First-principles data

With RPBE-D3//r2SCAN+rVV10, we obtain for SiMe3(NHSiMe3) adsorbed on chlorinated rutile TiO2(110), with 2.6 terminal Cl and 2.6 bridging Cl per nm² (not dissociated, surface concentration 0.87E14 cm-2) (remark: not checked against measurements; depends on the slab's thickness) a ΔE_ads (negative means binding) of -0.92 eV. With RPBE//rev-vdW-DF2, we obtain for RhCl3 adsorbed on Rh(111) precovered with 9.9 CO per nm² (1.01 nm² cell) (remark: the same calculation in rev-vdW-DF2 missed its lab check on clean surfaces) a binding energy to the surface (negative if bound) of 1.54 eV. With RPBE//rev-vdW-DF2, we obtain for Zn(C2H5)2 adsorbed on Ru(0001) precovered with 15.7 Zn per nm² (1.02 nm² cell) (remark: the same calculation in rev-vdW-DF2 missed its lab check on clean surfaces) a binding energy to the surface (negative if bound) of 0.48 eV. With r2SCAN+rVV10//rev-vdW-DF2, we obtain for adsorbed Si₂Cl₆ on the Si-terminated tetragonal-phase MoSi₂(112) slab with a preadsorbed C₆H₆ coverage of 1.8 nm⁻² (in-plane cell area 1.65 nm²) (remark: the same calculation in rev-vdW-DF2 missed its lab check on clean surfaces) a binding energy to the surface (negative if bound) of -0.74 eV. Calculations on MoCl₅ on a single free h-BN sheet (not dissociated, surface concentration 0.74E14 cm-2) with HSE06-D3//r2SCAN+rVV10 (remark: not checked against measurements) yield a ΔE_ads (negative means binding) of -0.62 eV. Calculations on atomic I on Si-terminated tetragonal WSi₂(112) with 4.8 CH₃ per nm² preadsorbed (in-plane cell area 1.24 nm²) with optB88-vdW//rev-vdW-DF2 (remark: the same calculation in rev-vdW-DF2 missed its lab check on clean surfaces; the surface itself rearranges) yield a binding energy to the surface (negative if bound) of -1.75 eV and an E_ads − E_ads(clean surface), positive if weaker of 1.01 eV. Calculations on Me3In on the clean (110) face of InAs (not dissociated, surface concentration 0.64E14 cm-2) with RPBE-D3//r2SCAN+rVV10 (remark: the same calculation in r2SCAN+rVV10 missed its lab check; partly dissociated, with a bond stretched by over 18%; at best metastable, as a reacted form is lower in r2SCAN+rVV10) yield a ΔE_ads (negative means binding) of -0.96 eV. With r2SCAN+rVV10//rev-vdW-DF2, we obtain for atomic F adsorbed on Al/Rh-terminated RhAl(110) precovered with 9.9 F per nm² (1.01 nm² cell) (remark: the same calculation in rev-vdW-DF2 missed its lab check on clean surfaces; the surface itself rearranges; the layer rearranges into a lower form than its reference; the layer has a lower arrangement that the search missed; the search may have missed a lower arrangement of the layer; may include a further rebuilding of the surface) a binding energy to the surface (negative if bound) of -5.00 eV and an E_ads − E_ads(clean surface), positive if weaker of -0.45 eV. With r2SCAN+rVV10, we obtain for WF6 adsorbed on bare monoclinic ZrO2(001) (coverage 0.93 per nm², intact) (remark: not checked against measurements; the surface is metastable, as it has a lower form; at best metastable, as a reacted form is lower in r2SCAN+rVV10; a bond of the surface opens) a ΔE_ads (negative means binding) of -3.56 eV. Calculations on Al(EtCp)(CH3)2 adsorbed on Al-terminated NiAl(100) with optB88-vdW//rev-vdW-DF2 (remark: the same calculation in rev-vdW-DF2 missed its lab check; an adsorbate's ring lies on the surface, and has nearly left its metal) yield a binding energy to the surface (negative if bound) of -2.95 eV and an energy of formation from Al(s), CH₄(g) and H₂(g) of 5.05 eV. With r2SCAN+rVV10, we obtain for HNMe2 adsorbed on fluorinated bixbyite In2O3(111), with 10.1 F per nm² (not dissociated, surface concentration 0.56E14 cm-2) (remark: not checked against measurements; one of several forms of this termination) a ΔE_ads (negative means binding) of -1.81 eV. With r2SCAN+rVV10//rev-vdW-DF2, we obtain for cyclo[CH(CH2CH3)CH2CH2CH2CH2] adsorbed on Ir(100) (remark: the same calculation in rev-vdW-DF2 missed its lab check) a binding energy to the surface (negative if bound) of -1.14 eV and a formation energy relative to CH₄(g) and H₂(g) of 4.13 eV. Calculations on Zr(NMe2)4 adsorbed on Si(111), with one Cl on each top Si atom (not dissociated, surface concentration 0.87E14 cm-2) with RPBE-D3//r2SCAN+rVV10 (remark: not checked against measurements; the gap nearly closes, so it's sensitive to the cell and method) yield a ΔE_ads (negative means binding) of -0.62 eV. Calculations on ScI3 adsorbed on Al/Sc-terminated Al3Sc(111) precovered with 16.4 Al per nm² (1.16 nm² cell) with r2SCAN+rVV10//rev-vdW-DF2 (remark: the same calculation in rev-vdW-DF2 missed its lab check on clean surfaces; the surface itself rearranges) yield a binding energy to the surface (negative if bound) of -3.07 eV and an E_ads − E_ads(clean surface), positive if weaker of 0.64 eV. With rev-vdW-DF2//r2SCAN+rVV10, we obtain for HBr adsorbed on Ge(111)-(1×1)-Cl with monolayer Cl termination of the top Ge atoms (not dissociated, surface concentration 0.80E14 cm-2) (remark: not checked against measurements) a ΔE_ads (negative means binding) of -0.14 eV. With rev-vdW-DF2, we obtain for Al(C₂H₅)₃ adsorbed on Ti-precovered (17.9 nm⁻²) Al-terminated Al₃Ti(110) (in-plane cell area 1.4 nm²) (remark: this method missed its lab check on clean surfaces; the program warned about an electronic state; an adsorbed state may be short-lived; it may split as it lands) a binding energy to the surface (negative if bound) of -3.69 eV. Calculations on CH4 adsorbed on α-cristobalite SiO2(101) with 4.9 NH2 per nm² (coverage 0.61 per nm², intact) with r2SCAN+rVV10 (remark: not checked against measurements; the surface is metastable, as it has a lower form) yield a ΔE_ads (negative means binding) of -0.21 eV. With r2SCAN+rVV10//rev-vdW-DF2, we obtain for atomic Cl coadsorbed with a pre-existing O adlayer (13.7 atoms nm⁻²) on Si-terminated NbSi₂(10-12) (in-plane cell area 1.53 nm²) (remark: the same calculation in rev-vdW-DF2 missed its lab check on clean surfaces; the surface itself rearranges; the layer rearranges into a lower form than its reference; the layer has a lower arrangement that the search missed; may include a further rebuilding of the surface) a binding energy to the surface (negative if bound) of -4.49 eV. Calculations on O₂ on the fluorinated MgO(111) surface (bridging F, 13.1 per nm²) (not dissociated, surface concentration 1.09E14 cm-2) with ωB97M-V//r2SCAN+rVV10 (remark: not checked against measurements) yield a ΔE_ads (negative means binding) of -0.10 eV. With optB88-vdW//rev-vdW-DF2, we obtain for HCl adsorbed at 11.0 Cl nm⁻² precoverage on the Al-terminated γ-TiAl(110) surface (in-plane cell area 1.37 nm²) (remark: the same calculation in rev-vdW-DF2 missed its lab check on clean surfaces; the surface itself rearranges; the layer rearranges into a lower form than its reference; may include a further rebuilding of the surface; the layer is metastable) a binding energy to the surface (negative if bound) of -0.22 eV and an E_ads − E_ads(clean surface), positive if weaker of 0.06 eV. Calculations on MoO₂Cl₂ on GaN(0001) with a 3/4-monolayer H termination on surface Ga (25% of top Ga uncapped) (not dissociated, surface concentration 0.95E14 cm-2) with rev-vdW-DF2//r2SCAN+rVV10 (remark: not checked against measurements; the slab has an unscreened polarization field; at best metastable, as a reacted form is lower in r2SCAN+rVV10; a bond of the surface opens) yield a ΔE_ads (negative means binding) of -1.47 eV. With vdW-DF2, we obtain for TiCl4 adsorbed on bare Ag(111) (coverage 0.87 per nm², intact) (remark: the same calculation in r2SCAN+rVV10 missed its lab check) a ΔE_ads (negative means binding) of -0.51 eV. Calculations on H₂ on ethylbenzene-modified Mo(321) (1.8 ethylbenzene molecules nm⁻²) (1.67 nm² cell, PhEt: ethylbenzene) with r2SCAN+rVV10//rev-vdW-DF2 (remark: the same calculation in rev-vdW-DF2 missed its lab check on clean surfaces; it may split as it lands) yield a binding energy to the surface (negative if bound) of -0.42 eV. With r2SCAN+rVV10, we obtain for aniline adsorbed on bare tetragonal W2N(001), of the β-Mo2N type (not dissociated, surface concentration 0.68E14 cm-2) (remark: this method missed its lab check; the surface is metastable, as it has a lower form) a ΔE_ads (negative means binding) of -3.52 eV. With HSE06-D3//r2SCAN+rVV10, we obtain for NH₂ on F/H-terminated AlN(10-10) (one F atop every surface Al, one H atop every surface N) (not dissociated, surface concentration 1.08E14 cm-2) (remark: not checked against measurements) a ΔE_ads (negative means binding) of -0.56 eV. Calculations on O₂-adsorbed graphite(0001) (not dissociated, surface concentration 0.77E14 cm-2) with r2SCAN+rVV10 (remark: not checked against measurements) yield a ΔE_ads (negative means binding) of -0.13 eV. With optB88-vdW//rev-vdW-DF2, we obtain for SiI3CH3 adsorbed on Si-terminated Mo5Si3(110) (remark: the same calculation in rev-vdW-DF2 missed its lab check) a binding energy to the surface (negative if bound) of -0.92 eV and a ΔE_form (ref. CH₄(g), SiH₄(g), HI(g), H₂(g)) of -2.93 eV. Calculations on HCl adsorbed on Ni-terminated δ-Ni2Si(100) (axes b < a < c) precovered with 15.3 Si per nm² (1.05 nm² cell) with r2SCAN+rVV10//rev-vdW-DF2 (remark: the same calculation in rev-vdW-DF2 missed its lab check on clean surfaces) yield a binding energy to the surface (negative if bound) of -0.36 eV. With HSE06-D3//r2SCAN+rVV10, we obtain for C₆H₅NH₂ on a clean GaSb(110) slab (not dissociated, surface concentration 0.63E14 cm-2) (remark: the same calculation in r2SCAN+rVV10 missed its lab check) a ΔE_ads (negative means binding) of -1.36 eV. With r2SCAN+rVV10, we obtain for SiF₄ on aminated m-HfO₂(001) (3.8 bridging NH₂ and 3.8 bridging OH per nm²) (not dissociated, surface concentration 0.95E14 cm-2) (remark: not checked against measurements; the surface is metastable, as it has a lower form) a ΔE_ads (negative means binding) of -1.31 eV. Calculations on O2 adsorbed on bare GaP(110) (coverage 0.80 per nm², intact) with HSE06-D3//r2SCAN+rVV10 (remark: the same calculation in r2SCAN+rVV10 missed its lab check; at best metastable, as a reacted form is lower in r2SCAN+rVV10) yield a ΔE_ads (negative means binding) of -0.60 eV. With optB88-vdW//rev-vdW-DF2, we obtain for HCl adsorbed on C-precovered (8.9 nm⁻²) Si-terminated Mo₃Si(110) (in-plane cell area 1.35 nm²) (remark: the same calculation in rev-vdW-DF2 missed its lab check on clean surfaces; the surface itself rearranges; may include a further rebuilding of the surface) a binding energy to the surface (negative if bound) of -0.35 eV and an E_ads − E_ads(clean surface), positive if weaker of -0.05 eV.